Calculated properties

When the recoil ejection of SH from the surface of Ge(100)-(2×1), with one SH and one H on each dimer, and every SH on the same side of the row (kick along the outward normal to the group SH as a whole, which has 1 S-Ge bond to the surface and whose S lies 0.23 Å below the highest atom, 1.28 nm² cell at 0 K) is calculated with DFT-r2SCAN, the initial length of the S–Ge bond to the surface is 2.27 Å, the S-H bond length within the group (before the kick) is 1.34 Å, the net Bader charge on the group before the kick is -0.38 e and the pre-recoil Bader charge Q<sub>B</sub> of the S that receives the kick is -0.37 e.

When a C atom (in CH3Zn; bonded to 3 H and Zn) of reacted ZnMe2 (split into CH3Zn (on Al and Ni) and CH3 (on Al and Ni)) on bare NiAl(110) (coverage 1.08 per nm²) is calculated with r2SCAN on r2SCAN+rVV10 geometries (remark: other products may be lower; the hole is probably overscreened in this small cell), the Q<sub>Bader</sub> of C (final state, incl. core-hole charge) is -1.17 e and the Bader electron gain ΔN of the adsorbate in response to core ionization (overestimates the transferred charge) is 0.67.

When a nitrogen interstitial (N<sub>i</sub>) in cubic purple plague (Fm-3m) is calculated with RPBE (remark: not checked against measurements), the formation energy relative to the most stable N site in the extreme Au-rich limit, where a native defect has zero formation energy is 0.00 eV, the formation energy relative to the most stable N site in the extreme Al-rich limit, where a native defect has zero formation energy is 0.94 eV and the relative formation energy of N (most stable site = 0) at chemical potentials midway between the two limits is 0.18 eV.

When Ag substituting for Al at the Σ3 (112)[1-10] symmetric tilt grain boundary in CsCl-type RuAl (boundary loaded with 2.29 solute atoms per nm²) is calculated with LAK + Landauer transport (remark: the same calculation in r2SCAN missed its lab check on pure metals' clean boundaries; a lower, rearranged form isn't counted; may not be converged), the ΔRA relative to the clean boundary is 0.233 fΩ m², the ASR (area-specific resistance) is 0.930 fΩ m², the mean reflection coefficient for electrons is 55.9 % and the area-normalised Landauer conductance, G/A is 0.6017 ×10¹⁵ S/m².

We ran LAK with a full core hole on r2SCAN geometries on the mean spectrum of 8 random O atoms in amorphous In-Ga-O with In:Ga = 3:1 (undefected host, quenched structure no. 3, broadening width 1 eV, energies corrected to reproduce the experimental peak in ZnO) (remark: not checked against measurements; a learned potential made the glass) and found that its O K-edge σ<sub>abs</sub> at peak 1 of 2 is 1.00 Mb and its X-ray absorption cross-section σ at the 2nd of 2 O K-edge peaks is 0.63 Mb.

When the gas-phase dissociation Ru(allyl)Cl(CO) → RuCl(CO) + allyl is calculated with B2GP-PLYP-D3(BJ)//ωB97X-D3(BJ) (remark: not checked against measurements; a ground state's spin is unsure), the ΔE<sub>diss</sub>(0 K) is 3.68 eV.

When a pair of neutral Zn and Tc atoms in vacuum (lowest-energy electronic state found) is calculated with scalar-relativistic r2SCAN, the highest occupied molecular orbital energy at a separation of 2.2 Å is -4.17 eV and the highest occupied molecular orbital energy at a separation of 2.4 Å is -3.89 eV.

We ran rev-vdW-DF2 on the reaction Mo((CH3)3CN)2(N(CH3)2)* → Mo((CH3)3CN)2* + N(CH3)2* on Mo/N-terminated β-Mo2N(001) (remark: this method puts whole depositions too far uphill; the program warned about an electronic state) and found that its reaction energy E<sub>rxn</sub>, non-interacting separate adsorbates is -0.10 eV.